First-principles data

Calculations on the reaction O-H* + Ge2H6 → O-GeH3* + GeH4 on dried amorphous SiO2, with strained, exposed Si and 1.4 free OH per nm² (1.45 nm² cell, gas at 10 Pa) with transition-state theory on rev-vdW-DF2//r²SCAN+rVV10 (remark: this method missed its lab check on sticking probabilities; one patch of a glass that a learned potential made; the slab has a lower form; with estimated vibrations) yield a log10 of the rate constant of the reaction from the adsorbed state in s⁻¹ (250 °C) of -8.4. Calculations on the reaction N-[C2H6ClSi]* + HfCl4 → N-HfCl3* + [C2H6ClSi]Cl at a full inhibitor layer of dichlorodimethylsilane (bound by SiMe2Cl2 + H* → SiC2H6Cl* + HCl; 2.6 per nm²) on amorphous Si3N4, surface groups: 4.3 NH2/nm² + 4.3 NH/nm² (1.16 nm² cell, gas at 10 Pa) with transition-state theory on rev-vdW-DF2//r²SCAN+rVV10 (remark: not checked against measurements; a higher saddle may lie on the way; its edge-sharing tetrahedra may be unusually reactive; one patch of a glass that a learned potential made; the slab has a lower form; with estimated vibrations) yield a log10 of the rate constant of the reaction from the adsorbed state in s⁻¹ (250 °C) of -17.5.